Calculated properties

The (100) surface plane of Sc3CAs in Cmcm (7.1 Å film) was studied in r2SCAN, where its vacuum work function equals 3.2 eV. The (010) surface plane of AuNaI3 in C2/m (8.1 Å film) was studied in HSE06, where its EA equals 5.1 eV.